We ran HSE06+D3(BJ) on a nanosheet of orthorhombic tantalum molybdenum selenide (TaMoSe4) [Pmma] (4 layers) and found that its calculated bandgap is 0.00 eV.
When Ir substituting for Co in ScHfRuCo [F-43m] (1 in 8) is calculated with PBEsol+DMFT, the largest long-lived d-shell local moment in the paramagnetic state is 0.345 μB and the max. d-shell μ_inst is 1.465 μB.